One impact of a neutral 25 eV H atom on rearranged form of bare β-Si3N4(0001) (incident along the normal, on a line that passes 1.78 Å from N 0.8 Å below the top and 0.46 Å from Si 1.9 Å below the top, slab at 0 K, depths below the host's highest atom, negative above it) was studied in r2SCAN molecular dynamics (remark: one trajectory, not a mean), where its substrate kinetic energy E_k at 0.1 fs equals 0.00 eV, its substrate kinetic energy E_k at 1 fs equals 0.00 eV, its substrate kinetic energy E_k at 1.9 fs equals 0.00 eV, its substrate kinetic energy E_k at 2.9 fs equals 0.00 eV, its substrate kinetic energy E_k at 3.8 fs equals 0.03 eV and its substrate kinetic energy E_k at 4.4 fs equals 0.28 eV. Within r2SCAN molecular dynamics, one impact of a neutral 25 eV Ar atom on CH₃/Si(111) at full coverage, one CH₃ per surface Si atom (perpendicular incidence, path missing H (2.3 Å above the top) by 1.03 Å and H (2.3 Å above the top) by 1.30 Å, slab temperature 0 K, depth origin at the host's highest atom, increasing downward) (remark: one trajectory, not a mean) is found to have a substrate kinetic energy E_k at 41 fs of 6.63 eV, a substrate kinetic energy E_k at 49.2 fs of 3.94 eV, a substrate kinetic energy E_k at 84.9 fs of 6.15 eV, a substrate kinetic energy E_k at 110.8 fs of 7.05 eV, a substrate kinetic energy E_k at 135.3 fs of 10.03 eV and a substrate kinetic energy E_k at 294.5 fs of 7.21 eV.